Calculated properties

Within HSE06, Si on O's site in B-Ta2O5 (C2/c) (on the 4e site with 2 Ta neighbours at a mean 1.91 Å) is found to have a r_min(Si–O), charge state q = +6 of 1.74 Å, a displacement of Si from the lattice site in charge state +6 of 1.96 Å, a r_min(Si–O), charge state q = +2 of 1.69 Å, a displacement of Si from the lattice site in charge state +2 of 1.96 Å, a r_min(Si–O), charge state q = +1 of 1.69 Å and a displacement of Si from the lattice site in charge state +1 of 1.96 Å.